DFT results

* a-InGaZnO4 cooled at a rate of 3 × 10¹² K/s, O atom (bonded to 1 Ga and 3 Zn; 3.02 Å from the defect) at interstitial H (charge -1; as H on metal; nearest metals Zn at 1.6 Å, Zn at 1.9 Å, In at 2.5 Å, Zn at 2.7 Å and In at 2.8 Å): LAK on r2SCAN geometries (remark: such values missed their lab check; a learned potential made the glass; usually not the lowest form at this charge; includes a lasting rearrangement of the glass) ¹⁷O quadrupole coupling C_Q (eQV_zz/h) -2.97 MHz